Computed values

According to r2SCAN+rVV10, Sn(100) in contact with TaC(110) has a work of separation of 2.65 J/m², a work of adhesion (at most twice the metal's surface energy) of 1.19 J/m², a contact angle of 0 degrees and a spacing of 2.30 Å.
According to r2SCAN+rVV10, F-43m SiGe(110) on Cmce BaB2Se6(001) has a work of separation of 1.01 J/m², a shortest distance across of 2.30 Å and an interface dipole of 0.60 eV.
According to r2SCAN+rVV10, trigonal Ta2N(11-2-1) with a hexagonal Sr(10-10) overlayer has a work of separation of 1.54 J/m², a shortest distance across of 2.68 Å and a contact potential of -1.68 eV.
At the r2SCAN+rVV10 level, Pbam Pb3O4(100) on F-43m CdS(110) shows a work of separation of 0.53 J/m², a shortest distance across of 2.24 Å and an interface dipole of -0.49 eV.
At the r2SCAN+rVV10 level, orthorhombic AlTaO4(001) with a tetragonal MgF2(101) overlayer shows a work of separation of 2.15 J/m², a shortest distance across of 1.89 Å and an interface dipole of -0.81 eV.
According to r2SCAN+rVV10, R-3 NiTiO3(0001) on Pnma Ca2Si(100) has a work of separation of 2.65 J/m², a shortest distance across of 2.21 Å and an interface dipole of 1.46 eV.
According to r2SCAN+rVV10, R-3m B13C2(0001) on Fm-3m K2SiF6(111) (remark: this method failed a lab check: work of separation) has a work of separation of 0.28 J/m².
According to r2SCAN+rVV10, orthorhombic CaPtO3(110) with a cubic InAs(110) overlayer has a work of separation of 1.75 J/m², a shortest distance across of 1.80 Å and an interface dipole of -1.27 eV.
According to r2SCAN+rVV10, V(110) in contact with KCl(110) (remark: this method failed a lab check: a work of adhesion's change between two substrates) has a work of separation of 0.68 J/m², a work of adhesion (at most twice the metal's surface energy) of 0.68 J/m² and a contact angle of 140 degrees.
According to r2SCAN+rVV10, orthorhombic MgSiN2(100) with a tetragonal CuAl2(101) overlayer (remark: this method failed a lab check: work of separation) has a work of separation of 2.01 J/m².
At the r2SCAN+rVV10 level, hexagonal CrSb(10-10) with a cubic Pd(100) overlayer shows a work of separation of 3.11 J/m², a shortest distance across of 2.51 Å and a contact potential of 0.15 eV.
According to r2SCAN+rVV10, Pd(001) in contact with LaAlO3(10−10) (remark: this method failed a lab check: a work of adhesion's change between two substrates) has a work of separation of 1.28 J/m², a work of adhesion (at most twice the metal's surface energy) of 1.28 J/m² and a contact angle of 113 degrees.